First-principles data

r2SCAN+rVV10 run on hydroxylated rutile SnO2(110) with 4.7 terminal and 4.7 bridging OH per nm², surface O atom (bonded to 2 Sn, and to Ga of the adsorbate; 0.7 Å below the adsorbate-free surface's top heavy atom) beside the adsorbed product of the step O-H* + GaMe3 → O-GaMe2* + CH4, coverage 0.78 per nm² (remark: the product may have lower forms) finished: shortest O-Sn bond distance = 2.05 Å, longest O-Sn bond distance = 2.06 Å, O(surface)-Ga(adsorbate) bond distance = 1.95 Å